At the r2SCAN on r2SCAN+rVV10 geometries level, the reaction Si-O + H2 → Si-H + H-O of one molecule with one Si-O bond in a-SiO2 (normal density, bond-switching model) (arithmetic mean across 3 typical bonds) (remark: the same calculation in r2SCAN+rVV10 missed its lab check on reaction energies; the glass is a bond-switching model) shows a reaction energy (from the free gas and the empty glass, negative if favourable) of 1.69 eV. According to LAK on r2SCAN geometries, an O atom (bonded to 1 Ga and 2 Zn; 3.44 Å from the defect) at an O vacancy with one H 3.6 Å away (charge -1; as H on metal; the missing O was bonded to 1 Ga and 3 Zn; the metals nearest to the vacant site are Zn at 1.2 Å, Ga at 1.6 Å, Zn at 2.4 Å, Ga at 3.0 Å and Ga at 3.5 Å) in amorphous In-Ga-Zn oxide (In:Ga:Zn = 1:3:2) (remark: such values missed their lab check; a learned potential made the glass; metals trap two of the electrons, and in HSE06 such forms are almost never as stable as charge +1) has a quadrupole coupling C_Q of ¹⁷O of 4.81 MHz. At the level of a mean-field microkinetic model on optB88-vdW//rev-vdW-DF2 (worse than guessing on published processes), thermal ALD of Mo on Mo(111) from MoO2Cl2, then H2 (doses: 10 Pa for 2 s then 100 Pa for 10 s, with 5 s purges) (remark: this model missed its lab check; a real surface may go on oxidising; no growth of Mo, with solid MoO2 favoured; that may be false, as this functional puts deposition too far uphill) shows a net Mo growth per cycle (200 °C) of 0.033 atoms/nm². According to r2SCAN+rVV10 on r2SCAN geometries, the recoil ejection of H2S from the surface of zinc-blende ZnS(110), with one H2S for each top Zn, a third of them split into SH and H (kick along the outward normal to the group H2S as a whole, which has 1 S-Zn bond to the surface and whose S lies 0.76 Å below the highest atom, 1.22 nm² cell at 0 K) (remark: not checked against measurements) has a frozen-atom removal energy (to take neutral H2S far away with every atom frozen) of 1.14 eV.